1. Co6Ir (R-3m): DFT (r2SCAN) magnetic moment per atom 1.78 μB per atom
2. WO3(NO)(NO3) (Cm): r2SCAN+rVV10 magnetic moment per atom 0.00 μB per atom
3. LiLa7Fe6C14 (Amm2): DFT (r2SCAN) magnetic moment per atom 0.00 μB per atom
4. CdZn2Be2Te5 (C2): r2SCAN+rVV10 magnetic moment per atom 0.00 μB per atom
5. ZrGe7 (R-3m): DFT (r2SCAN) magnetic moment per atom 0.00 μB per atom
6. LuMoO3 (P-1): r2SCAN+rVV10 magnetic moment per atom 0.00 μB per atom
7. V2AgAl (P4/mmm): DFT (r2SCAN) magnetic moment per atom 0.00 μB per atom
8. Li2AgSiO4 (C2/c): DFT (r2SCAN) magnetic moment per atom 0.00 μB per atom